First-principles data

* tetragonal ZnBa2 (I4/mmm): DFT-HSE06 average DOS within approximately ±0.4 eV of the Fermi level 0.852 states/eV per atom
* tetragonal RuCeSi3 (I4mm), (100)-oriented surface, 8.3-Å-thick slab: r2SCAN+SOC work function Φ 4.11 eV